| compound | space group | system | theory | remark | result |
|---|---|---|---|---|---|
| AlN2W(11-20) surface | P3m1 | 4.5 Å film | optB88-vdW | - | ionization potential (IP) 3.93 eV |
| BaMnNiP2 | I-4m2 | - | DFT (r2SCAN) | - | single-crystal elastic constant C33 134.2 GPa; single-crystal elastic constant C44 52.12 GPa; Hill-averaged Poisson ratio 0.233; v_L (polycrystal) 5.544 km s⁻¹; transverse sound velocity v_t of the polycrystalline aggregate 3.273 km s⁻¹; Debye characteristic temperature from elastic data 411.4 K |
| ordered Ge0.4Si0.6C | Imm2 | - | MS-B86bl | - | DOS near E_F (about ±0.2 eV) 0.136 states/eV per atom |
| FeNi2Pt2 | R3m | - | EAM (force field) | - | polycrystalline shear modulus in the Voigt-Reuss-Hill approximation 52.31 GPa; aggregate Young's modulus Y (VRH) 143.3 GPa; single-crystal elastic constant C11 282.0 GPa; single-crystal elastic constant C12 156.3 GPa; single-crystal elastic constant C13 125.9 GPa; single-crystal elastic constant C33 278.1 GPa |
| Na2RbSe4Ta | I-42m | substitutional As impurity at the Se site, 1 in 16 | DFT (PBEsol) | - | cell spin magnetic moment 1 μ_B; largest on-site spin moment 0.313 μ_B |
| Cl6InMgV | P312 | - | DFT (r2SCAN) | - | unit-cell parameter a 6.388 Å; unit-cell edge length c 6.553 Å; mass per unit volume 2.888 g/cm^3; mean distance to the closest neighbouring atom 2.487 Å; minimum nearest-neighbour distance 2.407 Å |
| CuFeSe2 | P-42m | substitutional Pt impurity at the Cu site (6-fold site), 1 in 8 | LMBJ | doubtful | cell spin magnetic moment 0.001 μ_B; largest on-site spin moment 3.362 μ_B |
| Sr4PbO6 | R-3c | - | DFT (PBEsol) | - | CBM effective mass 0.37 mₑ |
| Ba2Pd3Sb4Y | C222 | substitutional Li impurity at the Pd site (4-fold site), 1 in 9 | hybrid DFT (HSE06) | doubtful: it includes the strain energy of another functional's geometry | substitution energy -0.03 eV |
| Ba8Pt2Pd3 | C2/m | neutral Pd vacancy (site 1 of 2), 26-atom cell, from the pure elements | optB88-vdW | doubtful: it includes the strain energy of another functional's geometry | formation enthalpy 0.61 eV |
| MgAg8In2 | C2/m | (001) surface, 12.6 Å film | DFT (LDA) | doubtful | DOS near E_F (about ±0.2 eV) 0.318 states/eV per atom |
| LiAgCuTaTe4 | P222 | - | PET-OMat-S (machine-learned potential) | - | frequency of the highest optical mode at Γ in the computed cell 331.5 1/cm; Ag2CuTaTe4–Li2CuTaTe4 mixing energy (P-42m endmembers as reference) -5.337 meV per atom |
| NiRu2Sc3 | P4/mmm | substitutional Zn impurity at the Ni site, 1 in 4 | hybrid DFT (HSE06) | doubtful: it includes the strain energy of another functional's geometry | substitution energy 0.39 eV |
| BaV2O6 | C2/m | (010) surface, 3.7 Å film | MS0 | - | E_vac − E_CBM 4.07 eV |
| Au7Ca3Pd2 | C2/m | substitutional Zr impurity at the Ca site (20-fold site), 1 in 9 | DFT (PBEsol) | - | DOS near E_F (about ±0.4 eV) 0.461 states/eV per atom |
| Pt6Zn8Al | R-3 | - | DFT (r2SCAN) | - | unit-cell parameter a 7.321 Å; unit-cell edge length c 15.53 Å; mass per unit volume 11.89 g/cm^3; mean distance to the closest neighbouring atom 2.525 Å; minimum nearest-neighbour distance 2.514 Å |
| PdRu4Ti5(101) surface | P4/mmm | 9.0 Å film | hybrid DFT (HSE06) | - | calculated band gap 0.00 eV |
| Sr2Rh4AgSn3 | P-4m2 | - | DFT (r2SCAN) | - | DOS near E_F (about ±0.4 eV) 0.429 states/eV per atom |
| In6Y(100) surface | P4/nbm | 9.8 Å film | DFT (LDA) | - | electron work function 4.16 eV |
| Cd2S2TeZn(100) surface | Imm2 | 6.2 Å film | r2SCAN+D4 | doubtful: the cells may differ in a second way, such as a distortion that only some of them made, so their differences needn't come from the stated change | ionization potential (IP) 5.64 eV |
| In4NP3 | Amm2 | neutral missing In atom (next to 4 P), 32-atom cell, from the pure elements | TM | doubtful: it includes the strain energy of another functional's geometry | formation enthalpy 1.64 eV |
| CuNi2(001) surface | I4_1/amd | 15.7 Å film | PET-OMat-S (machine-learned potential) | - | E_surf 2.05 J m-2 |
| GeN4SiZn2 | I-4 | - | DFT (r2SCAN) | - | unit-cell parameter a 4.501 Å; unit-cell edge length c 8.519 Å |
| Sr2IrZn | R3m | neutral Sr interstitial, 28-atom cell | DFT (PBEsol) | - | DOS near E_F (about ±0.4 eV) 0.616 states/eV per atom |